Simulation summary

When BaCaRu2O6 [Pmn21] (at 7.5 GPa) is calculated with DFT (r2SCAN) (remark: doubtful), the longest distance from Ba to its first shell of neighbours is 2.994 Å.
We ran DFT (r2SCAN) on BaCu$_3$O$_4$ [No. 65] (uniaxial strain ∥ [001]: +2.25%) and found that its longest distance from Ba to its first shell of neighbours is 2.832 Å and its mean transverse strain is -0.188 %.
When ordered Ba$_{0.5}$Sr$_{0.5}$Se$_{0.75}$Te$_{0.25}$ [No. 47] is calculated with hybrid DFT (HSE06), the longest distance from Ba to its first shell of neighbours is 3.386 Å.
When Ba$_2$O$_{10}$P$_2$U [No. 12] (+1.5% isotropic strain within the (100) plane) is calculated with hybrid DFT (HSE06), the longest distance from Ba to its first shell of neighbours is 3.348 Å and the strain normal to the (100) plane is -1.059 %.
When BaO$_8$P$_2$Si [No. 12] (-0.8% isotropic strain within the (001) plane) is calculated with hybrid DFT (HSE06), the longest distance from Ba to its first shell of neighbours is 2.958 Å and the strain normal to the (001) plane is 0.361 %.
When BaNiPb$_2$ [No. 63] (uniaxial strain ∥ [100]: -1%) is calculated with DFT (r2SCAN), the longest distance from Ba to its first shell of neighbours is 3.892 Å and the mean transverse strain is 0.254 %.
We ran DFT (PBEsol) on ordered Ba$_{0.5}$Sr$_{0.5}$ZrO$_3$ [No. 38] and found that its longest distance from Ba to its first shell of neighbours is 3.019 Å.
We ran DFT (r2SCAN) on Au$_2$Ba$_2$Zn [No. 12] (+1.6% isotropic strain within the (001) plane) and found that its longest distance from Ba to its first shell of neighbours is 3.618 Å and its strain normal to the (001) plane is -1.889 %.
We ran DFT (PBEsol) on BaSrO4 [C2/m] (at 8 GPa) and found that its longest distance from Ba to its first shell of neighbours is 2.633 Å and its change in volume is -10.47 %.
When Ba2HgAs2 [Cmc21] (-0.8% biaxial strain in the (001) plane) is calculated with hybrid DFT (HSE06), the longest distance from Ba to its first shell of neighbours is 3.477 Å.
When AuBa [No. 62] (uniaxial strain ∥ [010]: -0.75%) is calculated with DFT (r2SCAN), the longest distance from Ba to its first shell of neighbours is 3.460 Å and the mean transverse strain is 0.335 %.
When BaBi$_2$Sn [No. 63] is calculated with DFT (r2SCAN), the longest distance from Ba to its first shell of neighbours is 4.353 Å.
We ran DFT (r2SCAN) on orthorhombic BaSi$_2$ and found that its longest distance from Ba to its first shell of neighbours is 3.882 Å.
We ran hybrid DFT (HSE06) on ordered Ba$_{0.25}$Sr$_{0.5}$Ca$_{0.25}$S [No. 65] and found that its longest distance from Ba to its first shell of neighbours is 3.131 Å.
We ran hybrid DFT (HSE06) on ordered Ba$_{1.5}$Sr$_{0.5}$MgSi$_2$O$_7$ [No. 8] (uniaxial strain ∥ [010]: +1%) and found that its longest distance from Ba to its first shell of neighbours is 2.955 Å and its mean transverse strain is -0.272 %.
When BaCu$_2$S$_4$Sn [No. 23] is calculated with hybrid DFT (HSE06), the longest distance from Ba to its first shell of neighbours is 3.315 Å.
When Ba$_2$O$_9$SrTi$_3$ [No. 38] (-4.5% isotropic strain within the (010) plane) is calculated with DFT (PBEsol), the longest distance from Ba to its first shell of neighbours is 2.923 Å and the strain normal to the (010) plane is 2.679 %.
When Au$_4$Ba$_3$In$_2$ [No. 12] (uniaxial strain ∥ [010]: -2.4%) is calculated with DFT (r2SCAN), the longest distance from Ba to its first shell of neighbours is 4.120 Å and the mean transverse strain is 1.170 %.
We ran DFT (r2SCAN) on Ba$_2$Bi$_2$O$_5$ [No. 14] (uniaxial strain ∥ [010]: +1.5%) and found that its longest distance from Ba to its first shell of neighbours is 3.147 Å and its mean transverse strain is -0.745 %.